Computed values

[r2SCAN+U] rhombohedral FeV3(PO4)6 [R3]: bulk modulus = 63 GPa
[r2SCAN] YVPd6 [P4/mmm]: bulk modulus = 156 GPa
[r2SCAN] tetragonal Ca2IrIn8 [P4/mmm]: bulk modulus = 57 GPa
[r2SCAN] tetragonal V2CrAl [P4/mmm]: bulk modulus = 120 GPa
[r2SCAN] tetragonal Hf6CoCu [I4/mmm]: bulk modulus = 120 GPa
[r2SCAN] tetragonal Y2Rh3PdGa4 [P-4m2]: bulk modulus = 135 GPa
[r2SCAN] NbCrFe [Imma]: bulk modulus = 189 GPa
[r2SCAN+rVV10] InHf2Te4 [P2/m]: bulk modulus = 28 GPa
[r2SCAN] hexagonal ZrCr6P4 [P-6m2]: bulk modulus = 131 GPa
[r2SCAN] tetragonal CuAu6In [P4/mmm]: bulk modulus = 139 GPa
[r2SCAN] Co2Ni8Rh [C2/m]: bulk modulus = 224 GPa
[r2SCAN] monoclinic LaAsP4 [P21/m]: bulk modulus = 60 GPa